Simulation summary

Compound	System	Theory	WBI(Si–Si_leaving)	Central Si atomic charge (IAO) [e]	Charge of the departing Si atom in the intrinsic atomic orbital basis [e]
fourth transition state in the aqueous cleavage of the Si-Si bond of SiF3-SiH(SiH3)2 (a cluster model of silicon) by water	3 further explicit waters, in pure water, associative path; at this point: Si-Si breaks and 2 H transfers	ωB97M-V/SMD//B3LYP-D4	0.17	2.06	-0.42
second transition state in the aqueous oxidation of the Si-Si bond of Si(OH)$_{3}$-Si(SiH$_{3}$)$_{3}$ (a cluster model of silicon) by H$_{2}$O$_{2}$	3 further explicit waters, etchant at 1 mol/L, multistep oxidation; at this point: Si-O forms, Si-Si breaks, O-O breaks and 2 H transfers	ωB97M-V/SMD//B3LYP-D4	0.61	1.66	-0.22